DFT results

An O atom (bonded to 1 Ga and 3 Zn; 3.42 Å from the defect) at an O vacancy (charge +2; the missing O was bonded to 2 In and 1 Ga; nearest metals In at 2.5 Å, In at 2.6 Å, Ga at 2.6 Å, Ga at 3.2 Å and Zn at 3.2 Å) in amorphous phase of InGaZnO4 (3 K/ps quench) was studied in HSE06 on r²SCAN geometries (remark: such values missed their lab check; a learned potential made the glass), where its ¹⁷O quadrupolar coupling constant C_Q equals -2.40 MHz.

layered hexagonal (held flat) AlN with Mg on 25% of the cation sites and Hf on 25% of the cation sites (stress-free, one quasi-random Al24Mg12Hf12N48 cell) was studied in HSE06 on r²SCAN+rVV10 geometries (remark: this method missed its lab check), where its computed band gap (counting any defect levels) equals 2.27 eV.

Within rev-vdW-DF2//r²SCAN+rVV10, SiH3Cl adsorbed on a-Si2N2O with NH2, OH and NH surface densities of 1.7, 3.4 and 3.4 nm⁻² (1.18 nm² surface unit cell) (remark: not checked against measurements; one patch of a glass that a learned potential made; the slab has a lower form) is found to have an adsorption energy for molecular (undissociated) adsorption, negative if favourable of -0.39 eV.

Within RPBE, interstitial B at the Σ9 (221)[1-10] STGB in NiAl (CsCl type) (Γ = 1/0.74 atoms/nm²) (remark: not checked against measurements; the cut leaves faces that lie above the crystal's plain ones) is found to have a change in Griffith work of interfacial separation per solute atom (Rice-Wang, negative if embrittling), solute at the energetically preferred site on either fracture surface of -1.73 eV.

Within PBEsol on r²SCAN+rVV10 geometries, a free-standing (001) film of 2 cation layers cut from polar orthorhombic (Pca21) ZrO2 (polar axis c, in-plane lattice relaxed, with areas as cut, bare, faces named by its polarization as cut) (remark: not checked against measurements) is found to have a parent-crystal ΔE vs. bulk monoclinic (P21/c) of 52.3 meV per cation.

SiH3N(CH3)2 adsorbed on Si-terminated HfSi(210) (axes b < c < a) was studied in rev-vdW-DF2, where its shortest N-Hf distance (adsorbate N, surface Hf) equals 2.28 Å, its shortest Si-Hf distance (adsorbate Si, surface Hf) equals 2.82 Å, its shortest H-Hf distance (adsorbate H, surface Hf) equals 1.95 Å, its adsorbate C–N bond length equals 1.48 Å, its adsorbate N–Si bond length equals 1.91 Å and its longest intra-adsorbate Si-H bond length equals 1.67 Å.

the intermediate in the aqueous cleavage of the Si-H bond of Si(OSiH3)3-H (a cluster model of silicon's native oxide) by HF with HCl (3 further explicit waters, etchant at 1 mol/L, its parts already together, associative path; at this point: adduct) was studied in ωB97M-V/SMD//B3LYP-D4, where its Si-H Wiberg bond order (bond to the leaving group) equals 0.85, its intrinsic atomic orbital partial charge on the central silicon atom equals 1.67 e, its partial charge on the leaving hydrogen from intrinsic atomic orbital analysis equals -0.20 e and its Wiberg bond index of the newly formed Si–F bond equals 0.52.

Within transition-state theory on HSE06-D3(BJ)//r²SCAN+rVV10, the reaction SiH4(g) → SiH3* + H* (dissociative adsorption; SiH3 goes to the Ge atom and H to the Si atom) at two neighbouring rebonded atoms at a step's foot (bare Si and bare Ge) on otherwise H-terminated Si(001)-(2×1) with rebonded SB steps (surface cell area 4.73 nm²) (remark: r2SCAN+rVV10 missed its lab check on barriers) is found to have a lg(r/s⁻¹) per free surface site, gas → TS, 1 Torr, 600 °C of 4.6, a lg(r/s⁻¹) per free surface site, gas → TS, 1 Torr, 800 °C of 4.4, a lg(r/s⁻¹) per free surface site, gas → TS, 1 Torr, 1000 °C of 4.3, a log10(k/s⁻¹) from the adsorbed state at 400 °C of 11.2, a log10(k/s⁻¹) from the adsorbed state at 600 °C of 11.4 and a log10(k/s⁻¹) from the adsorbed state at 800 °C of 11.5.